Simulation summary

r2SCAN+rVV10 run on clean (10-10) surface of GaN, reaction SiH4(g) → SiH3* + H* (dissociative adsorption; SiH3 goes to the N atom and H to the Ga atom) at two bonded surface atoms (bare Ga and bare N), lateral cell area of 1.32 nm² finished: Si-N distance at the transition state (a bond that the reaction forms) = 2.41 Å, H-Ga distance at the transition state (a bond that the reaction forms) = 1.82 Å, Si-H distance at the transition state (a bond that the reaction breaks) = 1.59 Å, lower bound on the transition state's imaginary frequency = 141 cm-1
r2SCAN+rVV10 run on bare W(110), reaction SiH3(NiPr2) → SiH3* + NiPr2* (SiH3(NiPr2) = (diisopropylamino)silane), 1.13 nm² cell finished: Si-N distance at the transition state (a bond that the reaction breaks) = 2.54 Å, lower bound on the transition state's imaginary frequency = 134 cm-1
r2SCAN+rVV10 run on TiN(100) surface, no adsorbates or surface termination groups, reaction SiH(NMe2)3 → SiH(NMe2)2* + NMe2* (dissociative adsorption), lateral cell area of 1.16 nm² (remark: its electronic state is in doubt) finished: Si-N distance at the transition state (a bond that the reaction breaks) = 2.61 Å, lower bound on the transition state's imaginary frequency = 90 cm-1
r2SCAN+rVV10 run on Si(100)-(2×1), with one Cl on each dimer atom, etch step (*Si)2(*SiCl)SiCl + NH3(g) → (*Si)2(*SiCl)Si(NH2) + HCl(g) (NH3 replacing Cl), 1.18 nm² cell (remark: the saddle covers only a later part of the step) finished: Si-N distance at the transition state (a bond that the reaction forms) = 1.77 Å, Cl-H distance at the transition state (a bond that the reaction forms) = 1.38 Å, N-H distance at the transition state (a bond that the reaction breaks) = 1.56 Å, Si-Cl distance at the transition state (a bond that the reaction breaks) = 4.00 Å